Computed values

PdSO4 (space group C2/c) by DD-r2SCANH with spin-orbit coupling => E_g^dir − E_g (DD-r2SCANH) 0.01 eV
CaHfO3 (calcium hafnate) (space group R-3) by DD-r2SCANH with spin-orbit coupling => E_g^dir − E_g (DD-r2SCANH) 0.06 eV
Ta2P4O15 (space group P21) by DD-r2SCANH with spin-orbit coupling => E_g^dir − E_g (DD-r2SCANH) 0.02 eV
Sr2Sn3O8 (space group P63mc) by DD-r2SCANH with spin-orbit coupling => E_g^dir − E_g (DD-r2SCANH) 0.12 eV
Ca2ZnSi2O7 (space group P-421m) by DD-r2SCANH with spin-orbit coupling => E_g^dir − E_g (DD-r2SCANH) 0.37 eV
Ba3GeO5 (space group P4/ncc) by DD-r2SCANH with spin-orbit coupling => E_g^dir − E_g (DD-r2SCANH) 0.00 eV
Cu2GaAlS4 (space group I-4) by DD-r2SCANH with spin-orbit coupling => E_g^dir − E_g (DD-r2SCANH) 0.00 eV
Hg3BeS4 (space group I-42m) by DD-r2SCANH with spin-orbit coupling => E_g^dir − E_g (DD-r2SCANH) 0.00 eV